formula  space group  method  free-carrier plasma energy without interband screening [eV]  lowest plasmon excitation energy [eV]  opaque-surface solar absorptance α_sol [%]  daylight transmission at 10 nm thickness [%]  width of the hyperbolic region [eV]  interband ε2 averaged over 800–2500 nm
SrScPt2In  I-4m2  DFT (r2SCAN)  4.02  11.95  48  37  0.00  22